Simulation summary

## Y₂ScAlN₄ in Pmm2
HSEsol results
calculated electronic band gap: 1.2 eV

## TiCo₆Ge₆ in P6/mmm
DFT-r2SCAN results
mean atomic volume: 13 Å^3/atom